Simulation summary

An O atom (bonded to 1 In and 3 Zn; 3.96 Å from the defect) at interstitial H (charge +1; as a hydroxyl; nearest metals Ga at 2.4 Å, In at 2.5 Å, In at 2.5 Å, Zn at 2.7 Å and Ga at 2.9 Å) in amorphous multicomponent oxide with In, Ga and Zn cations in a mole ratio of 1:3:2 was studied in r2SCAN (remark: such values missed their lab check; a learned potential made the glass), where its C_Q(¹⁷O) equals -2.43 MHz and its electric-field-gradient (EFG) asymmetry η equals 0.59.
The O adatom on the (111) surface of iridium (Ir) in Fm-3m (O at the B step of unreconstructed (332) (terrace width 12.5 Å, close-packed step with triangular microfacet), hcp threefold hollow, one O every 8.1 Å along the step, bound to 2 terrace Ir and 1 upper-edge Ir) was studied in PBEsol, where its vertical position with respect to the bulk-terminated step edge (positive upward) equals 1.30 Å, its lateral offset from the unrelaxed step edge toward the lower terrace equals -1.65 Å and its closest O-Ir contact equals 2.05 Å.
An O atom (in C6H15O3Ti; bonded to C and Ti, and to Ti of the surface) of the adsorbed product of the step O-H* + Ti(OEt)4 → O-Ti(OEt)3* + EtOH on hydroxylated anatase TiO2(001), with 4.7 terminal OH per nm² (coverage 0.78 per nm²) was studied in r²SCAN on r²SCAN+rVV10 geometries (remark: the real surface's full reconstruction is left out; the product may have lower forms), where its atoms-in-molecules (AIM) charge on O in the ground state equals -1.17 e, its QTAIM charge of O in the presence of the core hole, including the hole's charge equals -0.73 e and its Bader electron gain ΔN of the adsorbate in response to core ionization (overestimates the transferred charge) equals 0.28.
An O atom (neighbours Ga at 1.85 Å (which has 4 O), Ga at 1.93 Å (5 O), Ga at 1.96 Å (5 O)) in amorphous InGaO_x (In/Ga = 1/5) (defect-free, melt-quenched sample 1, broadened by 1 eV, energy scale aligned to the experimental peak of ZnO) was studied in r²SCAN with a full core hole (remark: not checked against measurements; a learned potential made the glass), where its X-ray absorption cross-section σ at O K-edge peak 1 of 3 equals 1.38 Mb, its O K-edge XAS peak cross-section (peak 2 of 3) equals 0.70 Mb and its σ_peak (O K-edge XAS, peak 3 of 3) equals 0.58 Mb.
Niobium on the indium site (Nb(In)) in InAl3P4 in P-43m (atomically ordered alloy) was studied in HSE06, where its nearest-neighbour Nb–P distance, charge state -1 equals 2.48 Å and its Nb dopant offset from the lattice site at q = -1 equals 0.06 Å.
Within PBEsol at r²SCAN's lattice, germanium on the gallium site complexed with nitrogen on the oxygen site (Ge(Ga)–N(O)) in β-gallium oxide (charge 0, at a 4-fold site of Ga and a 4-fold site of O, Cs symmetry) is found to have a d(N–Ge) at the defect of 1.794 Å.
the gas-phase addition Mo((CH3)3CN)2Cl2 + NH3 → Mo((CH3)3CNH)((CH3)3CN)(NH2)Cl2 was studied in ωB97M-V//ωB97X-D3(BJ) (remark: not checked against measurements), where its ΔH_rxn at 298 K equals -28.0 kJ/mol, its ΔG_rxn (100 °C, 1 bar) equals 33.6 kJ/mol, its ΔG_rxn (200 °C, 1 bar) equals 49.6 kJ/mol, its ΔG_rxn (300 °C, 1 bar) equals 65.4 kJ/mol and its ΔG_rxn (400 °C, 1 bar) equals 80.9 kJ/mol.
monoclinic (P21/c) ZrO2 with Mg on 3.12% of the cation sites, compensating vacancies on 1.56% of the O sites and uncompensated vacancies on 1.56% of the O sites (stress-free, one quasi-random Zr31MgO62 cell) was studied in HSE06 (remark: not checked against measurements), where its average low-frequency dielectric constant at constant strain equals 18.9, its direction-averaged optical permittivity equals 4.59, its lowest principal static κ at fixed strain equals 16.2, its intermediate principal static dielectric constant at constant strain equals 19.5 and its highest principal component of the static clamped-strain permittivity equals 20.8.
one hydrogen atom introduced into the amorphous Ta75Si25 structure (single cell, lowest-energy site, Ta neighbors at 1.99, 2.02, 2.07 and 2.11 Å, no ZPE) was studied in RPBE on rescaled r²SCAN geometries (remark: the same calculation in r2SCAN missed its lab check on diffusion barriers; a learned potential made the glass), where its lowest site solution energy per atom referenced to gaseous H2 equals -0.30 eV.
Sulfur on the oxygen site complexed with a hydrogen interstitial defect (S(O)–H(i)) in monoclinic hafnium oxide in P2_1/c (charge 0, spin 1/2, on the O site with 3 Hf at a mean 2.08 Å, about C1 symmetry, nucleus: Hf with 1 H at 1.98 Å, 6 O at 2.05 to 2.39 Å and 1 S at 2.39 Å, 1.98 Å from the atom with the most spin) was studied in PBEsol on HSE06 geometries (remark: this charge is never the stable one; the isotropic part lacks core polarization), where its isotropic component of the ¹⁷⁷Hf hyperfine tensor equals -14.1 MHz and its ¹⁷⁷Hf dipolar HFC A_dip (A∥ = A_iso + 2A_dip) equals 8.09 MHz.
Within r²SCAN+rVV10, the band of the bend of OH bonded to two Sr (mixed with the Ti-O stretch of OH bonded to two Sr and Ti; skeletal bend at OH bonded to two Sr and Ti; 5 modes per cell) on hydroxylated tetragonal SrTiO3(001), SrO-ended, with 3.3 OH that bridge two Sr and 3.3 lattice OH per nm² (slab model with a cell area of 1.2 nm²) (remark: the real surface's full reconstruction is left out) is found to have a relative contribution of the named vibration to the band of 68 %.
Within r²SCAN+rVV10, a 3-atom Al cluster on W(110), with half a layer of O in threefold hollows (2×1) (lowest form found, including any reaction with the surface) (remark: it reacts with the surface, and a lower structure may well be missing) is found to have a smallest Al-Al separation within the cluster of 2.61 Å, a shortest distance to a surface O atom of 1.69 Å, a net Bader charge of the cluster of 5.72 e, a Hirshfeld net spin population N↑ − N↓ of the cluster of 0.0 μB and an E_adh, frozen free-cluster reference (positive = bound) of 8.90 eV.